PBEsol on rescaled r²SCAN geometries run on Al3Ir (P63/mmc), free-standing 0.64 nm thick (11-20) film, 3 atomic layers (remark: this method missed its lab check on elements' work functions) finished: electron work function = 4.65 eV
PBEsol on rescaled r²SCAN geometries run on Al1 Os1 (Pm-3m), unsupported Ø 0.48 nm nanowire with [100] axial orientation, made, 4 atoms/cell, cell formula Al2Os2 (remark: this method missed its lab check on elements' work functions) finished: electron work function = 4.23 eV